With ωB97X-D3(BJ), we obtain for gas-phase SiH<sub>2</sub>Cl<sub>2</sub> activation by Cu(acac) leading to the oxidative addition product CuH(SiHCl<sub>2</sub>)(acac) (acac: acetylacetonate) a Hirshfeld atomic charge on copper in reactant 1 of 0.41 e, a reacting Si-H bond distance in reactant 2 of 1.47 Å, a Mayer bond order in reactant 2 of the Si–H bond involved in the reaction of 0.94 and a q(Si) (Hirshfeld, second reactant) of 0.35 e.